Within DFT-r2SCAN, a neutral vacant Cs site (next to 6 H) in Cs3FH2 (P-3m1, no. 164) (pure-element reservoirs, 24-atom supercell) is found to have an E_form of 3.2 eV.
Within rVV10, a neutral I vacancy (site 2 of 3) in N2H3I3 (P21/m) (32-atom cell, from the pure elements) (remark: doubtful: the cell isn't fully relaxed) is found to have an E_form of 1.3 eV.
Within PET-OMat-S+D3(BJ) (machine-learned potential), a neutral vacant S site (site 1 of 5) in Pt2S7Sn2Te (Cm, no. 8) (pure-element reservoirs, 24-atom supercell) is found to have an E_form of 2.0 eV.
Within DFT-PBEsol, a neutral Cu-on-Pt antisite (next to 2 Cu and 10 Pt) in Pt3Cu (Cmmm) (32-atom cell, Pt-rich) is found to have an E_form of 0.6 eV.
A neutral Al vacancy (next to 12 Al, 1 La and 1 Rh) in LaRhAl11 (P-1) (26-atom cell, from the pure elements) was studied in PET-MAD-S 1.6 (machine-learned potential), where its E_form equals 0.9 eV.
Within DFT (LDA), a neutral vacant Mo site (site 2 of 2) in Mo3Te8Ti (P-6m2, no. 187) (pure-element reservoirs, 36-atom supercell) (remark: doubtful: it includes the strain energy of another functional's geometry) is found to have an E_form of 3.6 eV.
A neutral In-on-Ga antisite (site 1 of 3) in ScIn2Ga3N6 (Cm) (36-atom cell, from the pure elements) was studied in DFT-r2SCAN, where its E_form equals 1.1 eV.
Within r²SCAN+D3(BJ)-ATM, a neutral Zn vacancy (next to 2 Pt and 1 Zn) in Y2PtZn3 (Pmm2) (24-atom cell, from the pure elements) is found to have an E_form of 1.3 eV.
Neutral antisite Al on the Sn sublattice (site 3 of 4) in AlMn6Sn5Zr (P-6m2, no. 187) (pure-element reservoirs, 39-atom supercell) was studied in DFT-PBEsol, where its E_form equals -0.1 eV.
Within MACE-MPA-0 (machine-learned potential), a neutral vacant Pd site in InPd2RhSn2Y3 (Cm, no. 8) (pure-element reservoirs, 27-atom supercell) (remark: doubtful: it relaxed to a cell whose proportions differ from the given one's by over 8%) is found to have an E_form of 2.1 eV.
Within DFT-HSE06, a neutral vacant Ta site (4-fold site) in C2IrTa4 (Cmcm, no. 63) (pure-element reservoirs, 42-atom supercell) (remark: doubtful: it includes the strain energy of another functional's geometry) is found to have an E_form of 5.2 eV.
A neutral vacant Ta site (next to 8 Ta) in Nb3Ta10 (P-1, no. 2) (Ta-rich limit, 26-atom supercell) was studied in optB88-vdW (remark: doubtful: it includes the strain energy of another functional's geometry), where its E_form equals 2.8 eV.